First-principles data

gold dialuminide (space group Fm-3m, no. 225), vacancy-mediated migration of Ca, on the Al sublattice, in a pair with one Al vacancy / DFT-r2SCAN / Bader charge on Ca at the saddle point: 1.38 e / local magnetic moment on Ca in the transition state: 0 Bohr magnetons / transition-state relaxation volume: 12.0 Å³ / nearest calcium-gold distance at the transition state: 2.75 Å / nearest calcium-aluminum distance at the transition state: 3.12 Å
monoclinic ZrO2 (space group P21/c), Ca on Zr's site next to interstitial H, charge -1, atom: Ca with 1 H at 2.19 Å and 7 O at 2.25 to 2.38 Å, part of the defect / DFT-r2SCAN / QTAIM atomic charge of Ca in the ground state: 1.55 e
V2N (space group P-31m), Ca on V's site / DFT-r2SCAN / Bader charge on Ca: 1.12 e / Ca magnetic moment: 0 Bohr magnetons / relaxation volume ΔV_rel: 9.4 Å³ / d_min(Ca-N): 2.15 Å / d_min(Ca-V): 2.78 Å
RhSi (space group Pnma), Ca migration by the vacancy mechanism, on Si's site, paired with a vacancy of Si, axes b < a < c / DFT-r2SCAN / Bader charge on Ca at the saddle point: 1.24 e / local magnetic moment on Ca in the transition state: 0 Bohr magnetons / transition-state relaxation volume: 10.9 Å³ / nearest calcium-rhodium distance at the transition state: 2.59 Å / nearest calcium-silicon distance at the transition state: 2.81 Å